Compound, Symmetry, System, Theory, Remark, Result
all-amorphous Al₂O₃-on-InGaZnO₄ stack, -, added O atom (bonded to 1 Ga at 1.88 Å and 2 In at 2.15 to 2.16 Å; 6.4 Å into the amorphous InGaZnO4 from the interface) at interstitial O (charge -2; 6.4 Å into the amorphous InGaZnO4 from the interface) in a stack, PBEsol ΔSCF on HSE06 geometries, atoms' shifts narrowly missed their lab check; one small model of the interface; includes a wider rearrangement of the stack, "O 1s core-electron binding energy shift (ΔCEBE), zeroed at the interior average of the amorphous InGaZnO₄ film without the defect -1.19 eV; oxygen 1s chemical shift excluding final-state screening, referred to the average photoemission line inside the amorphous InGaZnO₄ film without the defect -1.27 eV; final-state contribution to the O 1s core-level shift relative to the mean line inside defect-free amorphous InGaZnO₄ 0.08 eV"
hafnium oxide (HfO₂), "Pca2₁, orthorhombic", "La_Hf-F_O, charge -1, spin 1/2, on the O site with 3 Hf at a mean 2.10 Å, about C1 symmetry, nucleus: F with 2 Hf at 2.15 to 2.17 Å and 1 La at 2.47 Å, part of the defect, 2.15 Å from the atom with the most spin", HSE, this charge is never the stable one; the electron may be partly the host's own, Voronoi spin population of the atom 0.007 electrons
rutile (TiO₂), -, Clᵢ, HSE, this charge state isn't settled, nearest-neighbor Cl-O distance (charge state +5) 1.48 Å; nearest-neighbor Cl-O distance (charge state +3) 1.55 Å
"unsaturated bond on a Si atom bonded to three other Si atoms, close to the interface of HfO₂ on Si(001)", -, "0.7 Å into the Si from interface 2, the lower (001) face of Si against HfO2, total charge 0, reaction: Si-H + H2O → Si-OH + H2", RPBE, one path at one site in one model; an end point may not be fully relaxed; not checked against measurements, relative energy of the initial configuration (zero: neutral passivated defect alone + gaseous H₂O) 0.08 eV
non-crystalline In–Ga–Zn oxide with [In]:[Ga]:[Zn] = 1:1:2, -, "Zn atom (bonded to 3 O and 1 H; to 4 O without the defect; 1.92 Å from the defect) at an O vacancy holding one H (charge +1; as H on metal; the missing O was bonded to 2 Ga and 1 Zn; nearest metals Ga at 1.8 Å, Zn at 2.2 Å, Ga at 2.9 Å, Zn at 3.1 Å and Zn at 3.2 Å)", r²SCAN, "such values missed their lab check; a learned potential made the glass; includes a lasting rearrangement of the glass; the sign means little, as η is near 1", C_Q (e²qQ/h) of ⁶⁷Zn 27.3 MHz; η (EFG) 0.94
tantalum atom in place of scandium at the Σ5 [001](310) symmetric tilt grain boundary in L12 Al₃Sc, -, one solute per 1.06 nm² of boundary area, r²SCAN, not checked against measurements, "lowest segregation energy, referenced to a substitutional site in bulk Al₃Sc (negative values favour segregation) -0.48 eV"
gaseous NCl2, -, name: nitrogen dichloride, binary-encounter-Bethe (BEB) theory on Hartree-Fock orbitals with an ωB97M-V threshold, this method missed its lab check, maximum total electron-impact ionization cross section 7.53 Å²
gaseous CoCp(NCMe), -, name: (acetonitrile)(cyclopentadienyl)cobalt, B2GP-PLYP-D3(BJ)//ωB97X-D3(BJ), not checked against measurements; a ground state's spin is unsure; spin-contaminated; the ion may have a lower form, adiabatic electron affinity 1.47 eV
the reaction IrCl(CO)3* + B* → Ir(CO)3* + BCl* on Ir(111) precovered with 21.3 B per nm², -, 1.03 nm² cell, harmonic transition-state theory on RPBE//rev-vdW-DF2, "the surface itself rearranges; an adsorbed state may be short-lived; the search may have missed a lower arrangement of the layer; may be too fast, as any rise to the separated fragments isn't counted", log10 of the forward rate constant in site⁻¹ s⁻¹ at 200 °C and unit coverages 6.8; log10 of the forward rate constant in site⁻¹ s⁻¹ at 300 °C and unit coverages 8.2; log10 of the forward rate constant in site⁻¹ s⁻¹ at 400 °C and unit coverages 9.2
gallium nitride (GaN), -, "Beᵢ-Al_Ga, charge +2, Cs symmetry, local vibrational mode: the highest of 10 found about its light atoms", PBEsol at r²SCAN's lattice, further local modes may be missing, wave number within the harmonic approximation 841 1/cm
gas-phase ligand exchange Sc(Me-amd)Cp2 + SiH3N(CH3)2 → Sc(N(CH3)2)Cp2 + SiH3N(C(CH3)(NCH3))(CH3), -, "Me-amd: N,N'-dimethylacetamidinate", transition-state theory with Eckart tunneling on ωB97M-V//ωB97X-D3(BJ), not checked against measurements, decadic logarithm of the reaction rate constant in cm³ per molecule per second at 100 °C in the high-pressure limit -27.3; decadic logarithm of the reaction rate constant in cm³ per molecule per second at 200 °C in the high-pressure limit -25.2; decadic logarithm of the reaction rate constant in cm³ per molecule per second at 300 °C in the high-pressure limit -23.8; decadic logarithm of the reaction rate constant in cm³ per molecule per second at 400 °C in the high-pressure limit -22.8
wurtzite AlN with Mg on 16.7% of the cation sites and Zr on 16.7% of the cation sites, -, "(0001) film at -2% biaxial strain, one quasi-random Al32Mg8Zr8N48 cell, uniform polarization reversal through the layered hexagonal structure", r²SCAN, the same calculation in r2SCAN+rVV10 missed its lab check; real films switch at far lower fields, "intrinsic coercive field for forward switching, from the steepest slope of the energy path 32.9 MV/cm; ideal coercive field from the steepest point of the switching energy profile, backward 32.3 MV/cm"